Simulation summary

At the HSE06 level, the (10-10) surface of 4H-SiC (P63mc) (10.7 Å film, hydrogen-capped) shows an electron affinity of 2.0 eV. At the HSE06 level, a (11-20) slab of Cd₃MgSTe₃ (R3m, No. 160) (6.7 Å slab) shows an electron affinity of 3.5 eV. According to PBEsol, a (0 1 0) slab of Ag₂S₃ (Fdd2, No. 43) (12.3 Å slab) has an electron affinity of 4.0 eV. According to HSE06, a (1 0 0) slab of AlNaSe₂ (I4/mcm, No. 140) (3.8 Å slab) has an electron affinity of 2.8 eV. At the PBEsol level, a (11-20) slab of OsRuSrO₆ (P312, No. 149) (10.5 Å slab) shows an electron affinity of 4.6 eV. According to MS-PBEl, a (1 0 0) slab of Al₂InSb₃ (C2, No. 5) (20.0 Å slab) has an electron affinity of 3.9 eV. According to HSE06, the (10-10) surface of Cs2InBiI6 (R-3) (5.1 Å film) has an electron affinity of 3.7 eV. According to vdW-DF-cx, a (0 0 1) slab of SiSn (P4₃22, No. 95) (4.5 Å layer with hydrogen surface passivation) has an electron affinity of 3.1 eV. At the optB88-vdW level, a (11-20) slab of CoAgK₂H₆ (P-3m1, No. 164) (8.4 Å slab) shows an electron affinity of 2.4 eV. According to r2SCAN, a (110) film of Sr2V2O7 (about 12 Å thick (on the ordered crystal's own axes)) has an electron affinity of 2.7 eV. According to HSE06, an atomically thin sheet of InYI₆ has an electron affinity of 4.4 eV. According to HSEsol, the (100) surface of BaCaCdPAs (Cmc21) (8.7 Å film) has an electron affinity of 2.7 eV. At the HSE06 level, a (0 1 0) slab of LaAcS₄ (Cm, No. 8) (12.9 Å slab) shows an electron affinity of 2.4 eV. At the r²SCAN+rVV10 level, a (0 1 0) slab of Sn₂Pb₂SeTe₃ (C2/m, No. 12) (4.4 Å slab) shows an electron affinity of 3.6 eV. At the r2SCAN level, a (100) film of CsHSe (about 10 Å thick (on the ordered crystal's own axes), with Rb for the outermost Cs) shows an electron affinity of 1.4 eV. At the HSE06+D3 level, an atomically thin sheet of ZrHf₂S₂Se₄ (C2/m, No. 12) (1L) shows an electron affinity of 4.9 eV. At the rVV10 level, an atomically thin sheet of Sn₂TiZr₂Se₁₀ (C2/m, No. 12) (1L) shows an electron affinity of 5.6 eV. At the optPBE-vdW level, a (1 0 0) slab of Al₃GaInP₅ (Imm2, No. 44) (7.8 Å slab) shows an electron affinity of 4.3 eV. At the rVV10 level, an atomically thin sheet of SnPbSe₂ (remark: doubtful) shows an electron affinity of 5.4 eV. According to SG4, the (10-10) surface of FrICl2 (R-3m) (10.9 Å film) has an electron affinity of 3.4 eV. According to HSE06, a (001)-oriented slab of BiAuO₂ (slab thickness of about 12 Å, indexed in the ordered cell, Bi atoms nearest the surface replaced with As) has an electron affinity of 4.0 eV. At the TASK level, a (11-20) slab of Zn₂KCsAs₂ (P-3m1, No. 164) (10.5 Å slab) shows an electron affinity of 1.3 eV. At the PBEsol level, a (0 1 0) slab of Cd₃Se₂Te (Imm2, No. 44) (6.6 Å slab) shows an electron affinity of 4.0 eV. According to HISS, a (11-20) slab of SnPb₂STe₂ (P3m1, No. 156) (6.6 Å slab) has an electron affinity of 3.9 eV.